With r2SCAN ΔSCF on r2SCAN+rVV10 geometries, we obtain for an O atom (in C3CoNO4; bonded to N) of reacted Co(CO)3(NO) (split into C2CoNO3 (on Ir) and CO (on Ir and O)) on Ir(111), with a quarter layer of O in fcc hollows (2×2) (coverage 0.98 per nm²) (remark: not checked against measurements; other products may be lower) a BE(O 1s) + Φ(adsorbate-free surface) − BE(O 1s, O bonded to N in Co(CO)<sub>3</sub>(NO) gas) of -3.53 eV, an O 1s BE shift, initial-state part (adsorbate-free surface WF added, reference: O bonded to N in gas-phase Co(CO)<sub>3</sub>(NO)) of -0.69 eV and an electronic relaxation part of the work-function-corrected oxygen 1s XPS shift vs. O attached to N in Co(CO)<sub>3</sub>(NO) vapour (Φ of the adsorbate-free surface added) of -2.84 eV.
Calculations on an ordered monolayer of the sulfonic acid C8H18O3S (R-SO3H → RSO3* + H*, R = octyl, H* on a surface anion) on bare tetragonal SrTiO3(001), TiO2-ended with optB88-vdW on rev-vdW-DF2 geometries (remark: not checked against measurements; a small difference, which magnifies errors) yield a differential reaction energy per molecule from 2.20 to 3.30 molecules/nm² (negative = favorable) of -3.9 eV and a differential reaction energy per molecule from 3.30 to 4.95 molecules/nm² (negative = favorable) of -1.7 eV.
With HSE06, we obtain for a pair made of Be incorporated on the Ga sublattice and Be incorporated on the Ga sublattice in monoclinic Ga<sub>2</sub>O<sub>3</sub> (charge -1, spin 1/2, on the Ga site with 4 O at a mean 1.84 Å and the Ga site with 4 O at a mean 1.84 Å, about Cs symmetry, nucleus: Ga with 6 O at 1.92 to 2.21 Å, 4.41 Å from the atom with the most spin, mean of 2 alike) a nuclear quadrupole coupling constant (NQCC) of gallium-69 of 11.8 MHz, an EFG asymmetry parameter η of 0.74 and an atomic spin population (Voronoi partitioning) of 0.000 electrons.
With ωB97M-V//ωB97X-D3(BJ), we obtain for gaseous AlMe2(hmds) (name: (bis(trimethylsilyl)amido)dimethylaluminium) (remark: the ion is at best metastable) a r<sub>rms</sub> of the extra electron's orbital in the relaxed anion of 2.4 angstrom.
Calculations on a C atom (bonded to 2 F and C; one of 2 alike) of intact adsorbed hexafluorobutadiene on monoclinic HfO<sub>2</sub>(-111) fluorinated to 18.3 F atoms/nm² (coverage 0.76 per nm²) with r2SCAN ΔSCF on r2SCAN+rVV10 geometries (remark: not checked against measurements; the surface is metastable, as it has a lower form) yield a C 1s binding energy minus that of C bonded to 2 F and C in gaseous C<sub>4</sub>F<sub>6</sub> of -0.46 eV, a ΔBE_initial-state(C 1s) vs. C bonded to 2 F and C in C<sub>4</sub>F<sub>6</sub>(g) of 0.42 eV and a C 1s final-state shift vs. C with 2 F and one C as nearest neighbors in C<sub>4</sub>F<sub>6</sub> vapor of -0.88 eV.
With harmonic transition-state theory on RPBE//rev-vdW-DF2, we obtain for the reaction Rh(cod)(Cp)* → Rh(cyclo[CCHCHCHCH])(cod)* + H* on Rh(211) precovered with 7.9 O per nm² (1.78 nm² cell, cod: 1,5-cyclooctadiene) (remark: the surface itself rearranges; the layer rearranges into a higher form than its reference, and a lower one may exist; may be too fast, as any rise to the separated fragments isn't counted) a log₁₀ of the reaction probability per gas-surface collision at 300 °C, without blocking by the layer of -33.6.
With transition-state theory with Eckart tunneling on ωB97M-V//ωB97X-D3(BJ), we obtain for the gas-phase protolysis Cu(iPr-amd) + (CH3)2NNH2 → Cu(CH3N(CH3)NH) + HiPr-amd (HiPr-amd: N,N'-diisopropylacetamidine, iPr-amd: N,N'-diisopropylacetamidinate) (remark: this method missed its lab check on rates; in ωB97M-V at 300 °C it's limited by the products' separation, so only an upper bound; overstated, as the saddle lies below the reactants) a log₁₀ reaction probability per collision (100 °C, high-pressure limit) of -6.7, a log₁₀ reaction probability per collision (200 °C, high-pressure limit) of -5.2, a log₁₀ reaction probability per collision (300 °C, high-pressure limit) of -4.2 and a log₁₀ reaction probability per collision (400 °C, high-pressure limit) of -3.4.
With r2SCAN, we obtain for grain-boundary diffusion of In along the (10-12)[1-210] symmetric tilt boundary of hcp Ru (remark: this method missed its lab check) an energy penalty for substitutional occupancy by In relative to its most stable state there of 0.00 eV and a relative stability of the In_Ru–V_Ru pair (energy above the most stable In state there) of 0.93 eV.
Calculations on Be incorporated on the Al sublattice in wurtzite AlN (P6<sub>3</sub>mc, No. 186) (charge 0, spin 1/2, about C3v symmetry, nucleus: N with 4 Al at 1.89 to 1.90 Å, 2.88 Å from the atom with the most spin, mean of 3 alike) with PBEsol on HSE06 geometries yield a ¹⁴N isotropic hyperfine coupling constant of 2.40 MHz, an axial part b of the ¹⁴N hyperfine interaction (A∥ = a<sub>iso</sub> + 2b) of 2.92 MHz, a ¹⁴N NQCC of 0.28 MHz and an atomic spin population (Voronoi partitioning) of 0.055 electrons.
Calculations on a shorted capacitor of tetragonal (P4mm) KNbO3 (001) between V(001) electrodes (16 cation planes thick, ending in NbO2 below and KO above, bcc V strained to fit the film, abrupt single-domain model, polarized away from the top interface, reached by spontaneous reversal from the opposite polarity, planes counted from the interface that the polarization points away from) with r2SCAN+rVV10 (remark: not checked against measurements; the electrode is strained by up to 5.8%) yield a plane-resolved DOS at E = E<sub>F</sub> in cation plane no. 13 of 0.0018 per eV per cation, a plane-resolved DOS at E = E<sub>F</sub> in cation plane no. 14 of 0.090 per eV per cation, a plane-resolved DOS at E = E<sub>F</sub> in cation plane no. 15 of 0.0026 per eV per cation and a plane-resolved DOS at E = E<sub>F</sub> in cation plane no. 16 of 0.20 per eV per cation.
Calculations on an isolated 1.73 nm thick (100) slab of Ni (Fm-3m, No. 225) (10 atomic layers, 300 K, current along [001]) with PBEsol (remark: not checked against measurements; a lower magnetic state may have been missed) yield a ballistic conductance divided by width (G<sub>b</sub>/W) of 36.6 G₀/nm, a Sharvin conductance per unit cross section G<sub>Sh</sub>/A of 1.64 ×10¹⁵ S/m², a ballistic conductance per unit area relative to bulk of 0.843, a σ/σ<sub>bulk</sub> (same constant τ) of 0.806 and a relative contribution of the majority spin channel to the total ballistic conductance of 30 %.
With PBE0-D3(BJ)//ωB97X-D3(BJ), we obtain for the gas-phase ion-pair formation e⁻ + Sn(NMe2)3 → Sn(NMe2)2⁻ + NMe2⁺ (rearranged) + e⁻ (remark: not checked against measurements) a thermodynamic energy threshold E<sub>thr</sub> at 0 K of 6.19 eV.
With r2SCAN on HSE06 geometries, we obtain for Al on Hf's site next to C on O's site in HfZrO4 (Pc) (polar orthorhombic phase, Hf and Zr in alternate (001) planes, charge 0, spin 1/2, on the O site with 2 Hf and 1 Zr at a mean 2.11 Å, about C1 symmetry, nucleus: Hf with 7 O at 2.09 to 2.28 Å, 3.11 Å from the atom with the most spin) an atomic spin population (Voronoi partitioning) of 0.008 electrons.
Calculations on an ordered monolayer of the phosphonic acid C4H11O3P (R-PO(OH)2 → RPO3H* + H*, R = butyl, H* on a surface anion) on bare (110) surface of RuO<sub>2</sub> (5.1 molecules per nm², 2 per cell) with rev-vdW-DF2 (remark: not checked against measurements; r2SCAN+rVV10's magnetism here may be an artefact) yield a bare-substrate work function of 5.68 eV.
With RPBE//rev-vdW-DF2, we obtain for SiH<sub>2</sub>Cl adsorbed at 5.7 CO nm⁻² precoverage on the Ni-terminated δ-Ni<sub>2</sub>Si(100) surface (axes b<a<c) (1.05 nm² cell) (remark: the same calculation in rev-vdW-DF2 missed its lab check on clean surfaces; the layer rearranges into a higher form than its reference, and a lower one may exist) a formation energy relative to SiH<sub>4</sub>(g), HCl(g) and H<sub>2</sub>(g) of -1.04 eV and a coverage-induced change in adsorption energy from the clean surface (positive if weaker) of 0.90 eV.
With LAK ΔSCF on r2SCAN geometries, we obtain for an O atom (neighbours Zn at 2.01 Å (which has 4 O), Zn at 2.02 Å (4 O), In at 2.17 Å (5 O), In at 2.36 Å (5 O); 2.58 Å from the defect) at an O vacancy (charge +2; the missing O was bonded to 2 In and 2 Zn; nearest metals In at 2.4 Å, In at 2.5 Å, Zn at 2.5 Å, Zn at 2.9 Å and Zn at 2.9 Å) in a-InZnO (In:Zn = 1:3) (remark: not checked against measurements; a learned potential made the glass; without the cell's charged background, about 0.2 eV higher per unit of positive charge) an O 1s XPS binding energy shift vs. the mean over O atoms in the defect-free film of 0.56 eV.
With harmonic transition-state theory on optB88-vdW//rev-vdW-DF2, we obtain for the reaction SiH2I2* → SiH2I* + I* on Si-terminated IrSi(011) (axes b < a < c) precovered with 8.9 Cl per nm² (1.57 nm² cell) (remark: the same calculation in rev-vdW-DF2 missed its lab check on clean surfaces' barriers; it may split as it lands; DFT didn't follow the whole path) a log10(k<sub>1</sub>/s⁻¹), forward step, T = 200 °C of 1.4, a log10(k<sub>1</sub>/s⁻¹), forward step, T = 300 °C of 3.2 and a log10(k<sub>1</sub>/s⁻¹), forward step, T = 400 °C of 4.5.
With RPBE//r2SCAN+rVV10, we obtain for the reaction O-H* + SiMe2Cl2 → O-SiMe2Cl* + HCl (first ligand exchange) on a-SiO<sub>2</sub> slab with a surface OH concentration of 4.1 per nm² (1.45 nm² cell) (remark: not checked against measurements; one patch of a glass that a learned potential made) a ΔE<sub>ads</sub> of the pre-reaction complex (negative when bound) of 0.11 eV, an E(separated products) − E(separated reactants) of 0.08 eV, a final-state energy with the by-product desorbed, referenced to the isolated reactants (best site found) of -0.03 eV, an energy of the adsorbed products relative to the separated reactants, prior to desorption of 0.09 eV and an E<sub>des</sub> of the gas-phase product of -0.01 eV.
With r2SCAN with a full core hole, we obtain for an O atom (neighbours Ga at 2.01 Å (which has 6 O), In at 2.14 Å (5 O), In at 2.19 Å (6 O)) in amorphous oxide with a metal composition of In:Ga:Zn = 4:1:1 (defect-free, quenched sample 5, rearranged to a lower form, 1 eV broadening, energy scale calibrated to ZnO's measured peak) (remark: such values missed their lab check; a learned potential made the glass) an O K-edge XAS peak position (5th of 5 peaks) of 546.2 eV.
With LAK on r2SCAN geometries, we obtain for a Zn atom (bonded to 4 O; 2.66 Å from the defect) at an O vacancy (charge +2; the missing O was bonded to 1 In, 1 Ga and 1 Zn; nearest metals Zn at 2.7 Å, Zn at 2.7 Å, Ga at 2.8 Å, In at 3.1 Å and Ga at 3.6 Å) in amorphous oxide with a metal composition of In:Ga:Zn = 2:1:2 (remark: such values missed their lab check; a learned potential made the glass; includes a lasting rearrangement of the glass) a ⁶⁷Zn quadrupole coupling constant (C_Q) of 47.6 MHz.
With HISS, we obtain for a regular Si-O bond near the interface of an amorphous SiO<sub>2</sub> film on β-Ga<sub>2</sub>O<sub>3</sub>(-201) (1.7 Å into the amorphous SiO2 from interface 1, total charge 0, reaction: Si-O + a free H atom → Si• + H-O) (remark: one path at one site in one model; the bonds that change differ from those named; an end point may not be fully relaxed; a higher saddle may be missing; more than one step, with one saddle converged; the path dips below its start; the reactants have a lower arrangement; not checked against measurements) a barrier for the forward reaction of 1.01 eV.
With optB88-vdW//rev-vdW-DF2, we obtain for the surface reaction cyclo[C(CC)CCHCHCH](ads) → cyclo[C(CC)CCCHCH](ads) + H(ads) on RuAl(110) with mixed Al/Ru termination (remark: the same calculation in rev-vdW-DF2 missed its lab check) a forward barrier E<sub>a</sub>,fwd, referenced to the adsorbed reactant of 1.00 eV.
Calculations on an O atom (bonded to 1 Si at 1.62 Å, 1 Al at 1.82 Å and 1 Ti at 2.23 Å; bonded to the added Al; 2.2 Å into the amorphous SiO2 from the electrode's outer plane) at Al on N's site (2.0 Å into the amorphous SiO2 from the electrode's outer plane) in a stack of TiN(001)/amorphous SiO<sub>2</sub>/TiN(001) with an excess of 1.7 O atoms nm⁻² with r2SCAN ΔSCF (remark: atoms' shifts narrowly missed their lab check; one small model of the interface; atoms move off their sites) yield a change in the same atom's O 1s binding energy on introducing the defect of 1.13 eV.
With RPBE-D3//r2SCAN+rVV10, we obtain for adsorbed CO on Ge(111):Cl with every surface Ge site bearing one Cl (coverage 0.80 per nm², intact) (remark: not checked against measurements) an E<sub>slab</sub>+ads − E<sub>slab</sub> − E<sub>ads</sub>,free of -0.09 eV.